ordered AlAs0.5Sb0.5 [P3m1] by PBEsol -> cell volume per atom 26.0 Å3/atom
PbCaHf2O6 [P4/mmm] by PBE -> formation energy from the elements -2.91 eV atom⁻¹